Calculations on CoAg2Cu2 (space group I4/mmm) with r²SCAN yield a B0 of 130 GPa.
Calculations on AlInN2 (space group P2_1/m) with rev-vdW-DF2 yield a V/N of 16.4 Å^3/atom.
With r²SCAN, we obtain for AgAu4PdSn2 (space group Pm) (Pm order with 56% unlike pairs) a V/N of 18.6 Å^3/atom.
Calculations on Ti4Mo3 (space group R-3m) with SevenNet-0 (machine-learned potential) (remark: without LO-TO splitting) yield a highest-frequency Γ mode without LO–TO splitting of 234 1/cm.
With PET-MAD-S 1.6 (machine-learned potential), we obtain for Ba2Au3Al4As (space group P-4m2) an E_f of -0.66 eV per atom.
With GGA-PBEsol, we obtain for KHf2PbS6 (space group C2/c) a V/N of 24.7 Å^3/atom.
Calculations on Zr3TiC2In2 (space group P3m1) with PET-MAD-S 1.6 (machine-learned potential) yield a V/N of 17.6 Å^3/atom.
With r²SCAN, we obtain for Ga2AlP3 (space group Cm) a V/N of 20.3 Å^3/atom.